At the DFT-r2SCAN level, Ir<sub>3</sub>Cu [R-3m] shows a crystal density of 19.46 g/cm^3, an energy relative to competing phases of 40 meV per atom, an E<sub>coh</sub> of 6.25 eV per atom and a N(E<sub>F</sub>) of 0.71 per eV per atom.
According to DFT-HSE06, Ag8Hg4Ge3NbTe8S8 [C2] has a calculated bandgap of 0.53 eV.
At the DFT-r2SCAN level, the (001) surface of ScTiP [Pnma] shows a surface energy per unit area of 1.75 J/m2.
According to the study of adsorption in HSE06 (starting from r2SCAN's structures), the (10-11) surface of Cs<sub>2</sub>Pt(IO<sub>3</sub>)<sub>6</sub> [R-3] has a HSE06 adsorption energy of H<sub>2</sub>O of -0.71 eV.
At the r2SCAN+D4 level, LiC6O5N2H5 [P21/m] shows a crystal density of 1.84 g/cm^3 and an energy relative to competing phases of 179 meV per atom.
According to DFT-PBEsol, chalcopyrite copper gallium telluride has a volume per atom of 26.8 Å³/atom.
According to a search for hops corrected in HSE06 (with a learned potential, which alone relaxed some or all structures), Li3BiBr6 [C2/m] (ion: Br, by: vacancy, directions: 1) has a V_Br hopping barrier E<sub>mig</sub> for the easiest percolating pathway at the HSE06 level of 0.316 eV.
At the r2SCAN+rVV10 level, NiRhSb<sub>6</sub> [C2/m] shows an E<sub>form</sub> of -0.27 eV per atom.
At the DFT-r2SCAN level, the (100) surface of Zr<sub>2</sub>Ti<sub>3</sub>Ge<sub>4</sub> [Pnma] shows a work function of 3.64 eV.
At the DFT-PBEsol level, the (130) surface of Hf<sub>4</sub>AlN<sub>2</sub> [Cmcm] shows a work function of 3.81 eV.
At the r2SCAN+U level, Li<sub>5</sub>Fe<sub>3</sub>Ti<sub>2</sub>O<sub>10</sub> [P-1] shows an energy relative to competing phases of 38 meV per atom.
According to DFT-r2SCAN, Ag<sub>4</sub>SnP<sub>10</sub> [R3m] has a volume per atom of 20.2 Å³/atom.
At the r2SCAN+rVV10 level, PtHg<sub>7</sub>As<sub>16</sub> [P-1] shows a volume per atom of 22.9 Å³/atom.
At the DFT-r2SCAN level, Ta4Al2C [Fd-3m] shows a G-modulus of 115 GPa and an elastic modulus (E) of 293 GPa.
At the DFT-HSE06 level, ZnBe<sub>2</sub>Se<sub>3</sub> [Cc] shows a magnetic moment per atom of 0.00 μ_B/atom.
According to DFT-r2SCAN, Fe<sub>3</sub>Co<sub>4</sub> [I4/mmm] has a G-modulus of 123 GPa and an elastic modulus (E) of 306 GPa.
According to DFT-r2SCAN, La<sub>4</sub>Ru [C2/m] has an E<sub>form</sub> of -0.19 eV per atom.
According to DFT-r2SCAN, rock-salt HoTe [Fm-3m] has a K<sub>0</sub> of 71 GPa.
At the DFT-HSE06 level, TcCd<sub>8</sub>Zn<sub>7</sub>Si<sub>16</sub>P<sub>32</sub> [C2] shows a calculated bandgap of 1.05 eV.
At the DFT-r2SCAN level, nickel (spin polarization neglected) shows a crystal density of 9.38 g/cm^3, an E<sub>coh</sub> of 4.53 eV per atom and a N(E<sub>F</sub>) of 3.422 per eV per atom. Measurements on Ni (Fm-3m) find a cohesive energy of 4.44 eV per atom (extrapolated to 0 K). Measurements on Ni (cubic, Fm-3m) find a density of 8.9 g/cm³ (293 K).
According to r2SCAN+rVV10, BaCr2O4 [P21/m] has a maximum on-site magnetic moment of 2.39 μB, a magnetisation μ<sub>0M</sub> of 0.00 T and a ferromagnetic stabilization energy relative to the lowest competing magnetic order of -31.4 meV per magnetic atom.
According to r2SCAN+rVV10, Sc4SbS3 [C2/m] has a calculated bandgap of 0.00 eV.
At the DFT-r2SCAN level, Sc2ZnGe2 [P4/mbm] shows a crystal density of 5.51 g/cm^3, an energy relative to competing phases of 19 meV per atom, an E<sub>coh</sub> of 4.16 eV per atom and a N(E<sub>F</sub>) of 0.33 per eV per atom.
At the DFT-r2SCAN level, orthorhombic Sr<sub>2</sub>ScGaO<sub>5</sub> shows a G-modulus of 63 GPa and an elastic modulus (E) of 162 GPa.